DFT results

crystal & symmetry & case & functional & result & measured \\
\hline
ZnPd$_8$Mg$_2$ & #123 & Au substituting for Mg (Au$_\text{Mg}$), 25% Au-doped & r2SCAN+SOC & density of states within about 0.4 eV of the Fermi level 0.736 states/eV per atom & - \\
(100)-oriented GaIn$_3$P$_4$ surface & #121 & 8.7 Å thick film & HSE06 & mean distance to the nearest neighbour 2.459 Å; distance between the film's outermost nuclei 8.491 Å; shortest distance between two atoms 2.261 Å & - \\
Nb$_3$Ta$_2$CN$_4$ & #187 & Se substituting for N (Se$_\text{N}$) (next to 3 Nb and 3 Ta), site fraction 1/16 & HSE06 & substitution energy 3.9 eV & - \\
Mo$_3$WS$_4$Te$_4$ & #8 & P substituting for Te (P$_\text{Te}$) (site 4 of 4), site fraction 1/16 & r2SCAN+D3(BJ) & lattice constant a 27.16 Å; lattice constant b 3.348 Å; lattice constant c 5.780 Å; mean distance from the doped site to its 3 nearest neighbours 2.425 Å; change in volume per atom -1.379 % & - \\
NiIrY$_2$ & #225 & - & PBEsol & formation energy -0.6 eV/atom & - \\
ZrSe$_2$ & #29 & - & HSE06 & computed band gap 1.3 eV & ZrSe2 (P-3m1): band gap = 1.2 eV \\
Fr$_5$HF$_4$ & #87 & - & HISS & computed smallest direct gap 4.781 eV & - \\
Al$_2$GaIn$_4$N$_7$ & #8 & Pb substituting for In (Pb$_\text{In}$) (site 1 of 4), site fraction 1/8 & PBEsol & substitution energy 2.1 eV & - \\
CoFeAs & #157 & - & PBEsol & density of states within about 0.4 eV of the Fermi level 0.818 states/eV per atom; spin polarisation near the Fermi level -59.81 %; largest spin moment on one atom 1.985 μB & - \\
(10$\bar{1}$1)-oriented AlB2-type HfB$_2$ surface & #191 & 14.9 Å thick film & r2SCAN & computed band gap 0.0 eV & bulk HfB2 (P6/mmm): band gap = 0 eV (a metal, no gap) \\
L12 Ir$_3$Nb & - & Ag substituting for Nb (Ag$_\text{Nb}$), 25% Ag-doped & PBEsol & density of states within about 0.4 eV of the Fermi level 0.714 states/eV per atom & - \\
Sn$_4$Au$_3$ & - & (100) thin film, thickness: approx. 8 Å, indexing: ordered cell & HSE06 & density of states within about 0.2 eV of the Fermi level 0.435 states/eV per atom & - \\